Q: What does B3LYP give for Y2Sc2AlIn3N8 (space group #3) (+1.5% axial strain in the [001] direction)?
A: The calculated min. direct gap is 2.471 eV.

When unstrained CaCuO2 (P4/mmm) is measured, the band gap is 1.5 eV.
Q: What does DFT-PBE give for CaCuO2 (space group #63) (with the lattice vectors of SrCuO2)?
A: The calculated band-gap energy is 0.00 eV.

Q: What does AM05 give for a sheet of VSeTe (+1% biaxial strain in its plane)?
A: The electron affinity (EA) is 5.07 eV.

Task: estimate the rVV10 result for ZrPtS4 (space group #12).
Answer: hole effective mass (harmonic mean over directions) 0.852 m0

Task: estimate the PBE0@PBE result for KLaHf2O6 (space group #123).
Answer: calculated band-gap energy 5.95 eV

Q: What does DFT-r2SCAN give for BaFe2PbO6 (space group #123) (biaxially strained by -2.4% in the (001) plane)?
A: The N(E) within ~0.2 eV of E_F is 0.187 states/eV per atom, the spin polarization around the Fermi energy is 13.44 % and the largest on-site spin moment is 3.271 Bohr magnetons.

Task: estimate the GFN1-xTB (tight binding) result for SnGe3 (space group P-3m1) (-1.6% biaxial strain in the (0001) plane).
Answer: strain energy E_s 5.204 meV/atom and average in-plane stress (σ_xx + σ_yy)/2 (tensile > 0) -2.002 GPa

Task: estimate the DFT-PBE result for CdZn5S6 (space group P3m1).
Answer: volume 21.2 Å^3/atom

Q: What does DFT-PBEsol give for Al7Te10 (space group #155) (biaxially strained by +0.5% in the (10-10) plane)?
A: The strain energy E_s is 0.197 meV/atom and the average in-plane stress (σ_xx + σ_yy)/2 (tensile > 0) is 0.237 GPa.

Q: What does SevenNet-l3i5 (machine-learned potential) give for In2SnSiO7 (space group #8)?
A: The volume is 13.8 Å^3/atom.

Task: estimate the DFT-PBEsol result for alpha-cristobalite SiO2 (space group P41212) (+1.2% uniaxial strain along [100]).
Answer: hole effective mass (harmonic mean over directions) 1.739 m0, strain energy E_s 0.069 meV/atom and longitudinal stress in uniaxial tension (+) or compression (−) 0.542 GPa

Q: What does DFT (LDA) give for Mg2TiSn3O10 (space group #8)?
A: The volume is 12.4 Å^3/atom.